Computed values

Fe4Pd5Pt4 in I4/m; r2SCAN meta-GGA; shear modulus 72.7 GPa; Young's modulus 195 GPa; Poisson ratio 0.34; density 13.6 g/cm³; hydrostatic bulk modulus 204 GPa; universal anisotropy index 0.65
Nb9Mo7 in #221; r2SCAN meta-GGA; colour CIELAB (L*) 80; colour CIELAB (a*) 1; colour CIELAB (b*) -2; colour CIELAB (C*) 2
Ba3PdAu in #12; r2SCAN meta-GGA; colour CIELAB (L*) 67; colour CIELAB (a*) 2; colour CIELAB (b*) 0.00; colour CIELAB (C*) 2
Cs6Co3Br14 in #1; r2SCAN+U+rVV10; formation energy -1.3 eV/atom
Ni2CoGe in #123; r2SCAN meta-GGA; magnetic moment 0.0 μB/atom
Sc2MgFeC in #123; r2SCAN meta-GGA; mean Bader charge (Sc) 1.41 e; mean Bader charge (Fe) -0.91 e; mean Bader charge (C) -1.96 e
SrPd2Al2 in #129; r2SCAN meta-GGA; unscreened plasma energy of free electrons 5.02 eV; least unscreened plasma energy over polarisations 3.66 eV; lowest plasmon 11.81 eV; plasmonic quality −ε1/ε2 at 633 nm 1.0; sunlight absorbed by an opaque piece 26 %; daylight through a 10 nm film 39 %
Ba2Cu6As3 in #189; r2SCAN meta-GGA; permittivity at 633 nm (ε1) 7.9; permittivity at 633 nm (ε2) 15
La6P2Se3S in #12; r2SCAN+rVV10; states at the Fermi level per eV per atom of its element (La 5d) 0.59; states at the Fermi level per eV per atom of its element (La 4f) 0.12; states at the Fermi level per eV per atom of its element (P 3p) 0.060; states at the Fermi level per eV per atom of its element (Se 4p) 0.061; states at the Fermi level per eV per atom of its element (S 3p) 0.039
SrAgTe2S4 in #121; r2SCAN meta-GGA; states at the Fermi level per eV per atom of its element (Ag 4d) 0.045; states at the Fermi level per eV per atom of its element (Sr 4d) 0.014; states at the Fermi level per eV per atom of its element (Te 5s) 0.014; states at the Fermi level per eV per atom of its element (Te 5p) 0.54; states at the Fermi level per eV per atom of its element (S 3p) 0.14
YMnCoP2 in #119; r2SCAN meta-GGA; interband ε2 (0.5 eV) 32; interband ε2 (0.75 eV) 28; interband ε2 (1 eV) 25; interband ε2 (1.25 eV) 21; interband ε2 (1.5 eV) 22; interband ε2 (2 eV) 16
mariinskite (beryllium chromite); HSE06 hybrid DFT; calculated band gap 4.6 eV
AgPaSiO5 in C2/c; r2SCAN meta-GGA; energy above hull 32 meV/atom; cohesive energy 6.33 eV/atom; density 6.14 g/cm³; formation energy with spin-orbit coupling -2.829 eV/atom
NbNiRuRh in #47; r2SCAN meta-GGA; volume 14 Å³/atom
Sc4IrAl3 in #47; r2SCAN meta-GGA; mean interband ε2 from 800 to 2500 nm 26
Bi2Ge3S6 in R3m; r2SCAN+rVV10; colour CIELAB (L*) 73; colour CIELAB (a*) 0.00; colour CIELAB (b*) -1; colour CIELAB (C*) 1